Computed values

Within r2SCAN, Ta4Hf2Ge3C3 [C2/c, monoclinic] is found to have a bulk resistivity times mean free path along the axis where the product is largest of 30.1 ×10⁻¹⁶ Ω m².
Within r2SCAN+rVV10 shifted to the HSE06 gap, KCmSe2 [R-3m, rhombohedral] is found to have an E_onset (direct absorption, α = 1/μm) of 3.17 eV, a theoretical absorption onset energy minus bandgap of 0.40 eV, an E_onset (direct absorption, α = 10/μm) of 3.34 eV, a direct absorption coefficient at 589 nm of 0.00 per μm and an ideal solar cell efficiency for a 0.5 μm thick absorber with direct absorption only of 2.7 %.
Within r2SCAN+rVV10, CaAsSe3 [P21/c] is found to have a per-atom electron population of the occupied As(4s) states of 1.5, a mean energy of the filled arsenic 4s states measured from the valence band edge of -12.09 eV, a per-atom electron population of the occupied As(4p) states of 3.0, a per-atom electron population of the occupied Se(4p) states of 4.7 and a mean energy of the filled selenium 4p states measured from the valence band edge of -1.91 eV.
Within r2SCAN, LaCa4S5 [I4/mmm, tetragonal] is found to have a bulk modulus B0 of 66 GPa.